{"compound": "monoclinic Pt4GeSi3", "space_group": "Pm, No. 6", "system": "[010] axis strained uniaxially by +1.6%", "method": "DFT-PBEsol", "density of states within about 0.2 eV of the Fermi level [states/eV per atom]": 0.244}
{"compound": "Pb2TiNbO6", "space_group": "P4/mmm", "method": "DFT (LDA)", "volume [Å³ per atom]": 12.4}
{"compound": "tetragonal Ca3In2", "space_group": "P4/mbm, No. 127", "method": "DFT-r2SCAN", "volume [Å³ per atom]": 31.7}
{"compound": "otavite (CdCO3)", "method": "PBE0", "theoretical band gap [eV]": 5.46}
{"compound": "siderite (FeCO3)", "space_group": "R-3c", "system": "-1.6% biaxial strain in the (0001) plane", "method": "DFT-PBEsol", "strain normal to the (0001) plane [%]": 2.003}
{"compound": "CoNiGeSi", "space_group": "Pmc21", "method": "DFT-PBEsol", "longest distance from Ge to its first shell of neighbours [Å]": 2.693}
{"compound": "tetragonal ZrFe4Sb2", "space_group": "P42/mnm, No. 136", "method": "DFT-PBE", "formation energy [eV per atom]": -0.10}
{"compound": "tetragonal TaVO4", "space_group": "P-421m, No. 113", "method": "MACE-MPA-0 (machine-learned potential)", "remark": "without LO-TO splitting", "highest zone-center phonon frequency [cm⁻¹]": 824}